With transition-state theory on optB88-vdW//r2SCAN+rVV10 (no better than guessing on published processes), we obtain for the initial uptake of (benzene)(1,3-cyclohexadiene)ruthenium with no inhibitor on amorphous MoO3 with 4.1 OH per nm² (a model of molybdenum's native oxide) versus amorphous SiO2 with 4.1 OH per nm² (precursor at 10 Pa) (remark: r2SCAN+rVV10 missed its lab check on sticking probabilities; first steps on ideal surfaces, not a film's selectivity; one patch of a glass that a learned potential made; the limits are for a further step that takes 1 s or no time; the slab has a lower form; this approach missed its lab check on selectivity; uptake on SiO2 may be too low; uptake on oxidised Mo is rough) a lower limit of log10 of the uptake rate on oxidised Mo over that on SiO2 (150 °C) of 0.0, a lower limit of log10 of the uptake rate on oxidised Mo over that on SiO2 (250 °C) of -3.1, a lower limit of log10 of the uptake rate on oxidised Mo over that on SiO2 (350 °C) of -3.3, a upper limit of log10 of the uptake rate on oxidised Mo over that on SiO2 (150 °C) of 1.1, a upper limit of log10 of the uptake rate on oxidised Mo over that on SiO2 (250 °C) of 4.5 and a upper limit of log10 of the uptake rate on oxidised Mo over that on SiO2 (350 °C) of 2.3.